DFT results

formula & symmetry & system & method & surface energy [J/m²] \\
\hline
TaCo3Ga2 & P-3m1 & (01-12) surface & GGA-PBEsol & 2.0 \\
HfZrC & C2/m, #12 & (100) surface & r²SCAN & 1.7 \\
Ta$_{2}$Ni$_{3}$Ga & P6$_{3}$/mmc, #194 & (20$\bar{2}$1) surface & r²SCAN & 2.5 \\
zinc-blende AlSb & - & (110) surface & r2SCAN+rVV10 & 0.8 \\